[RPBE//rev-vdW-DF2] SiF3I* -> SiF3* + I* on RhSi(011) with the MnP structure, Si-terminated, in the b < a < c setting (remark: not checked against measurements): ΔEr (each adsorbed species calculated separately) = -0.92 eV
[DFT-HSE06] an adatom of Cl on free-standing monolayer GeS (puckered) (remark: one charge is never the lowest in HSE06 (negative U); such values missed their lab check): ε(+1/0) − Ev = 1.15 eV, Ec − ε(+1/0) = 1.31 eV, ε(+1/0) vs. vacuum = -4.44 eV, ε(0/-1) − Ev = 1.00 eV, Ec − ε(0/-1) = 1.45 eV, ε(0/-1) vs. vacuum = -4.59 eV
[HSE06 (partly with r2SCAN force constants) + T-matrix and Boltzmann transport] zincblende gallium phosphide, molybdenum substitutional on gallium (Mo(Ga)), charge -1, no free-carrier scattering, 1e20 defects/cm³ (remark: the same calculation in r2SCAN missed its lab check on dopants that give free carriers; the defect's scattering is probably a little low; from a small supercell, whose images affect the defect strongly): lattice thermal conductivity (T = 300 K, boundary mean free path Λb = 20 nm) = 7.67 W/mK, lattice thermal conductivity (T = 300 K, boundary mean free path Λb = 100 nm) = 19.6 W/mK, lattice thermal conductivity (T = 300 K, boundary mean free path Λb = 1000 nm) = 48.0 W/mK
[PBE0-D3(BJ)//ωB97X-D3(BJ)] the gas-phase dissociative electron attachment e⁻ + HfMeF3 → HfMeF2 + F⁻ (remark: not checked against measurements): thermochemical threshold Eth(0 K) = 3.73 eV
[r2SCAN+rVV10] single Mg atom on freestanding monolayer 1H-WSe2 with a V_W defect (remark: not checked against measurements; the atom falls into the opening, which then holds it; leaving the opening costs more): Eb(top→bottom) through the sheet, referenced to the landing site = 0.00 eV, ΔE‡ for upward passage through the sheet, relative to the landing site on the lower face = 0.00 eV
[DD-PBE0] (O2)_i in a-GaZnO (Ga:Zn = 1:1), at a site beside a void where it rests at charge 0 as a triplet O2 molecule, with O bonded to no metal, and O bonded to no metal (remark: a learned potential made the glass; not checked against measurements, and a related check on crystals missed; one site in one model): effective correlation energy U_eff = 0.15 eV
[DFT-HSE06] wurtzite AlN with Mg on 8.33% of the cation sites and Zr on 8.33% of the cation sites, stress-free, one quasi-random Al40Mg4Zr4N48 cell: static k value perpendicular to the c-axis at fixed strain = 8.52, κ33 (static, fixed strain) = 11.15
[DFT-r2SCAN] ζ-niobium pentoxide, chromium substitutional on niobium (Cr(Nb)): shortest Cr–O bond length, q = +1 = 1.61 Å, Cr off-site displacement, q = +1 = 0.02 Å, shortest Cr–O bond length, q = 0 = 1.60 Å, Cr off-site displacement, q = 0 = 0.10 Å, shortest Cr–O bond length, q = -2 = 1.89 Å, Cr off-site displacement, q = -2 = 0.19 Å
[r2SCAN + a Boltzmann size-effect model] trigonal Pt2Al3 in No. 164, (0001) top surface, current along [11-20], single crystal with fully diffuse surfaces (remark: not checked against measurements; its bulk resistivity comes from a calculation that missed its lab check): resistivity at 295 K for a film thickness of 5 nm = 14.8 μΩ cm, resistivity at 295 K for a film thickness of 10 nm = 10.3 μΩ cm, resistivity at 295 K for a film thickness of 20 nm = 7.75 μΩ cm
[PBE0-D3(BJ)//ωB97X-D3(BJ)] gaseous RuF3(OH)⁺, doublet, cation of: trifluoro(hydroxo)ruthenium: electronic energy of the quartet relative to the doublet = 0.23 eV
[HSE06 on r2SCAN geometries] non-crystalline In2O3, In atom (bonded to 5 O; 3.10 Å from the defect) at interstitial H (charge +1; as a hydroxyl; nearest metals In at 2.6 Å, In at 2.6 Å, In at 2.7 Å, In at 3.1 Å and In at 3.3 Å) (remark: such values missed their lab check, which had only other elements; a learned potential made the glass): ¹¹⁵In quadrupolar coupling constant C_Q = 194 MHz
[PBEsol on HSE06 geometries] Si(001) with an overlayer of HfO2, O vacancy (charge 0; 4.2 Å into the amorphous HfO2 from the interface; nearest its centre are Hf at 2.0 Å, Hf at 2.1 Å and Hf at 2.3 Å) in a stack (remark: atoms' shifts narrowly missed their lab check; one small model of the interface): defect-induced O 1s core-level binding-energy shift without final-state effects, for an individual atom 2.9 Å from the defect centre = 0.15 eV, defect-induced O 1s core-level binding-energy shift without final-state effects, for an individual atom 3.0 Å from the defect centre = 0.09 eV, change in O 1s binding energy on introducing the defect (initial-state model, single atom, lower in value of 2 kinds of site 3.1 Å from the defect centre) = 0.03 eV, initial-state contribution to the defect-induced O 1s binding-energy shift ΔEB, averaged over 2 atoms 3.1 Å from the defect center (algebraically higher of 2 distinct shifts at that distance) = 0.10 eV, defect-induced Hf 4f core-level binding-energy shift without final-state effects, for an individual atom 3.3 Å from the defect centre = -0.03 eV, defect-induced Hf 4f core-level binding-energy shift without final-state effects, for an individual atom 3.5 Å from the defect centre = 0.04 eV
[PW6B95-D3(BJ)//ωB97X-D3(BJ)] product complex of the gas-phase protolysis Al(N(CH3)2)3 + HI → Al(N(CH3)2)2I + HN(CH3)2, singlet (remark: not checked against measurements): 298 K enthalpy referenced to the isolated reactants = -194.6 kJ mol⁻¹
[r2SCAN+rVV10] wurtzite Al0.67Sc0.33N with Mg on 8.33% of the cation sites and Ti on 8.33% of the cation sites, stress-free, one quasi-random Al24Sc16Ti4Mg4N48 cell: Al effective coordination number = 3.9, average bond length of Al = 1.906 Å, Sc effective coordination number = 4.0, average bond length of Sc = 2.082 Å, Ti effective coordination number = 3.9, average bond length of Ti = 1.935 Å
[optB88-vdW//rev-vdW-DF2] breakup of the adsorbed iridium complex Ir(cyclo[CCHCHCHCH])(CO)2 into surface-bound Ir(CO)2 and cyclo[CCHCHCHCH] fragments on IrAl(110) terminated by aluminum and iridium (remark: the same calculation in rev-vdW-DF2 missed its lab check): activation energy from the adsorbed reactant = 0.93 eV
[rev-vdW-DF2//r2SCAN+rVV10] H2S adsorbed on amorphous HfO2 (F: 6.7 nm⁻²), coverage 0.84 per nm², intact (remark: not checked against measurements; one small patch, and a learned potential made the glass; the surface is metastable, as it has a lower form): E_ads (negative for stable adsorption) = -0.77 eV